Crystal  Symmetry  Method  Atomic volume [Å3/atom]
Ag₄Zn₅Al  P4/mmm  DFT (PBEsol)  15.3
LiAgPb₂Te₂F₂  P4̄m2  HSE06 hybrid DFT  22.4
LaCu₂InO₄  P3̄m1  r2SCAN meta-GGA  16.0
Zr6RuSe2  P-62m  PET-OMat-S (machine-learned potential)  20.0
Cd₃HgAs₈  C222  DFT (PBEsol)  24.8
In₃GaSe₄  Pm3̄m  DFT (PBEsol)  23.5
Y₂Ag₂S₂TeSe  P1  MACE-MPA-0+D3(BJ) (machine-learned potential)  23.5
BaSrPdAg  F-43m  r2SCAN meta-GGA  29.5
Mg₂La₂BiSbO  Cmcm  MACE-MPA-0 (machine-learned potential)  24.4
Sc₂FeRu₃C₂P₂  Cm  r2SCAN meta-GGA  13.2
Sc₂Sb₂SeS₅  Pm  r2SCAN+rVV10  23.8
SrMg₃C₈  Cm  PET-OMat-S (machine-learned potential)  14.0